{"formula": "α-cristobalite SiO2(101) slab with 4.9 single Si–OH groups per square nanometer of surface", "case": "reaction Mg-O-H* + InMe3 → Mg-O-InMe2* + CH4 (next cycle's ligand exchange; following O-H* + MgCp2 → O-Mg(C5H5)* + CpH and then O-Mg(C5H5)* + H2O → O-Mg(OH)* + CpH; the grafted Mg is bonded to two O and one OH of the surface), simulation box cross-sectional area: 1.63 nm2", "xc": "transition-state theory on r²SCAN+rVV10", "remark": "this method missed its lab check on barriers; the reference surface relaxed to a lower form; the starting fragment isn't quite the equation's", "log10(k_f/s⁻¹) at 100 °C starting from the adsorbed pre-reaction complex": 10.5, "log10(k_f/s⁻¹) at 200 °C starting from the adsorbed pre-reaction complex": 11.0, "log10(k_f/s⁻¹) at 300 °C starting from the adsorbed pre-reaction complex": 11.4, "log10(k_f/s⁻¹) at 400 °C starting from the adsorbed pre-reaction complex": 11.6}